First-principles data

| Compound | Symmetry | Method | Result |
|---|---|---|---|
| Sr2Cs3Cl7 | I4/mmm | r2SCAN0 | magnetization M 0.00 μB per atom |
| UB | Cmcm | r2SCAN | heat of formation -0.24 eV atom⁻¹ |
| ilmenite-type TaLiO3 | - | PBE | magnetization M 0.00 μB per atom |
| Li2NaPO4 | I-42m | HSE06 | computed VBM–CBM gap 7.37 eV |